First-principles data

At the DFT-r2SCAN level, Sc4Cu2In5 [#10] shows a nearest neighbours (Cu–Cu) of 2.51 Å, a nearest neighbours (Sc–Cu) of 2.72 Å, a nearest neighbours (Cu–In) of 2.77 Å and a nearest neighbours (In–In) of 2.99 Å.
At the r2SCAN+rVV10 level, C13H10CdFNO5 [#2] shows a field gradient Vzz (F) of 27.3 ×10²¹ V/m² and a field gradient's asymmetry (F) of 0.17.
At the r2SCAN shifted to the HSE06 gap level, BaLaInO4 [#29] shows a refractive index at long wavelengths of 2.00, an electronic permittivity of 4.00, a refractive index at 589 nm of 2.05, a birefringence at long wavelengths of 0.020, a birefringence at 589 nm of 0.021 and a Abbe number of 32.
At the r2SCAN+rVV10 level, Ca5GeSe6 [#12] shows an energy above hull of 40 meV/atom, a cohesive energy of 4.56 eV/atom and a density of 4.09 g/cm³.
At the r2SCAN+U level, NaLi2CrCl6 [#15] shows a volume of 21.9 Å³ per atom.
According to r2SCAN+U, NaAgNpCl6 [#163] has a sizes of spin moments (with spin-orbit coupling, Np) of 2.74 μB and a net spin moment (with spin-orbit coupling) of 2.87 μB per formula unit.
At the DFT-r2SCAN level, Sr5Al [#123] (remark: metallic, and in good metals electrons carry most of the heat) shows a bulk over shear modulus of 1.30, a longitudinal sound speed of 3.42 km/s, a transverse sound speed of 2.11 km/s, a mean sound speed of 2.32 km/s, a Debye temperature of 191 K and a minimum lattice thermal conductivity of 0.33 W/(m K).
According to r2SCAN shifted to the HSE06 gap, lead barysilite (Pb3Si2O7) has an onset of direct absorption at 1 per μm of 4.04 eV, a calculated onset above band gap of 0.32 eV, an onset of direct absorption at 10 per μm of 4.49 eV, a direct absorption at 589 nm of 0.00 per μm and an efficiency of an ideal solar cell 0.5 μm thick by direct absorption of 0.0 %.
According to r2SCAN shifted to the HSE06 gap, PbY6O12 [P-1] has a refractive index at long wavelengths of 2.26, an electronic permittivity of 5.11, a refractive index at 589 nm of 3.08, a birefringence at long wavelengths of 0.623, a birefringence at 589 nm of 1.807 and an onset of direct absorption at 1 per μm of 1.89 eV.
According to r2SCAN+rVV10, Rb3Re2NCl10 [I4/mmm] has a quadrupole coupling size (N) of 2.66 MHz and a highest NQR line (N) of 1.99 MHz.
At the DFT-HSE06 level, BaAcO2Br [#107] shows a calculated band gap of 4.23 eV.
At the DFT-r2SCAN level, Zr6C2NS3 [#12] shows a bulk modulus of 165 GPa.
At the DFT-r2SCAN level, Hf2Rh3 [#12] shows an interband ε2 (3 eV) of 17 and an interband ε2 (5 eV) of 14.
According to r2SCAN shifted to the HSE06 gap, K2NaCa2TiSi7O19(OH) [P-1] has an onset of direct absorption at 1 per μm of 5.36 eV, a calculated onset above band gap of 0.00 eV, an onset of direct absorption at 10 per μm of 5.39 eV, a direct absorption at 589 nm of 0.00 per μm and an efficiency of an ideal solar cell 0.5 μm thick by direct absorption of 0.0 %.
According to DFT-r2SCAN, ScZrCu4Al2 [P4/mmm] has an absorption of a small sphere in water (400 to 700 nm) of 16 μm²/μm³ and an absorption of a small sphere in water (700 to 1350 nm) of 6.8 μm²/μm³.
At the r2SCAN shifted to the HSE06 gap level, Ba(NO2)2·H2O [#170] shows a refractive index at 589 nm (across c) of 1.69 and a refractive index at 589 nm (along c) of 1.55.
According to DFT-r2SCAN, Pt8Al2Si [#12] has an elastic constant (C11) of 234 GPa, an elastic constant (C12) of 191 GPa, an elastic constant (C13) of 160 GPa, an elastic constant (C22) of 309 GPa, an elastic constant (C23) of 181 GPa and an elastic constant (C33) of 317 GPa.
According to r2SCAN+rVV10, Cs6SCl2 [#58] has an electrons per atom (filled shells, Cs 5p) of 6.0, a band centre from the Fermi level (filled shells, Cs 5p) of -10.80 eV, an electrons per atom (filled shells, S 3p) of 5.5, a band centre from the Fermi level (filled shells, S 3p) of -2.37 eV, an electrons per atom (filled shells, Cl 3p) of 5.8 and a band centre from the Fermi level (filled shells, Cl 3p) of -5.18 eV.
According to DFT-r2SCAN, Nb2VGa2 [#127] has an electrons per atom (filled shells, Nb 4d) of 4.4, a band centre from the Fermi level (filled shells, Nb 4d) of -1.92 eV, an electrons per atom (filled shells, V 3d) of 3.8, a band centre from the Fermi level (filled shells, V 3d) of -1.18 eV, an electrons per atom (filled shells, Ga 4s) of 1.0 and a band centre from the Fermi level (filled shells, Ga 4s) of -7.08 eV.
According to r2SCAN+U, ZnFe2(PO4)2 [#15] has a formation energy of -2.14 eV per atom.
According to DFT-r2SCAN, MnNiGe [P-62m] has a nearest neighbours (Ni–Ge) of 2.35 Å and a nearest neighbours (Mn–Ge) of 2.59 Å.
At the DFT-r2SCAN level, Ni3Pd3Pt [#148] shows a quadrupole coupling size (Pd) of 16.9 MHz and a highest NQR line (Pd) of 4.88 MHz.
According to DFT-r2SCAN, La2Pd6SiB [R-3m] has a unscreened plasma energy of free electrons of 2.97 eV, a least unscreened plasma energy over polarisations of 2.52 eV, a lowest plasmon of 11.19 eV, a sunlight absorbed by an opaque piece of 46 %, a daylight through a 10 nm film of 30 % and a width of hyperbolic range of 0.00 eV.
At the DFT-r2SCAN level, SrMgZn2F8 [#65] shows an electron mass (along c) of 0.50 m_e, an electron mass (along a) of 0.53 m_e and an electron mass (along b) of 0.59 m_e.
At the DFT-r2SCAN level, BaCaZr8(PO4)12 [#2] shows an electrons per atom (filled shells, Ba 5p) of 5.9, a band centre from the valence band top (filled shells, Ba 5p) of -10.34 eV, an electrons per atom (filled shells, Zr 4d) of 1.7, a band centre from the valence band top (filled shells, Zr 4d) of -3.76 eV, an electrons per atom (filled shells, P 3p) of 1.0 and a band centre from the valence band top (filled shells, P 3p) of -4.90 eV.
According to DFT-r2SCAN, ZrNiPdAl5 [#107] has an absorption of a small sphere in water (400 to 700 nm) of 12 μm²/μm³ and an absorption of a small sphere in water (700 to 1350 nm) of 4.4 μm²/μm³.
According to DFT-r2SCAN, CaZn3Si [#74] has an interband ε2 (0.5 eV) of 17, an interband ε2 (0.75 eV) of 28, an interband ε2 (1 eV) of 31, an interband ε2 (1.25 eV) of 25, an interband ε2 (1.5 eV) of 22 and an interband ε2 (2 eV) of 19.
At the DFT-r2SCAN level, LaRhPdIn2 [P4/nmm] shows a mean Bader charge (La) of 1.61 e, a mean Bader charge (Rh) of -0.91 e, a mean Bader charge (Pd) of -1.10 e and a mean Bader charge (In) of 0.20 e.
At the DFT-r2SCAN level, Sc6Pd5Al [#65] shows a reflectance (450 nm) of 30 %, a reflectance (550 nm) of 39 %, a reflectance (633 nm) of 51 % and a reflectance (650 nm) of 53 %.
According to DFT-HSE06, LiPaCSe [R-3m] has a calculated least direct gap of 1.37 eV, a calculated band gap with spin-orbit coupling of 1.04 eV and a calculated least direct gap with spin-orbit coupling of 1.35 eV.
At the r2SCAN+U level, PdCrSbO6 [P42nm] shows an electrons per atom (filled shells, Pd 4d) of 7.8, a band centre from the valence band top (filled shells, Pd 4d) of -4.31 eV, an electrons per atom (filled shells, Cr 3d) of 4.0, a band centre from the valence band top (filled shells, Cr 3d) of -2.38 eV, an electrons per atom (filled shells, Sb 5s) of 0.7 and a band centre from the valence band top (filled shells, Sb 5s) of -8.96 eV.
According to r2SCAN+U+rVV10 shifted to the HSE06 gap, MnInSnCl5 [#15] has a refractive index at long wavelengths of 1.97, an electronic permittivity of 3.88, a refractive index at 589 nm of 2.05, a birefringence at long wavelengths of 0.048, a birefringence at 589 nm of 0.052 and a Abbe number of 17.